First-principles data

| Formula | Functional | Specific grain boundary resistance [fΩ m²] |
|---|---|---|
| a Σ3(111) grain boundary in Mo with C in hole 1, in a 3-fold cell | LDA (CP2K, on a learned potential's structure, mesh ang: 28, transmission mesh ang: 130) | 0.803 |
| a (10-13) grain boundary in Ru with C for its roomy atom | r²SCAN (CP2K, on a learned potential's structure, mesh ang: 28, transmission mesh ang: 130) | 0.741 |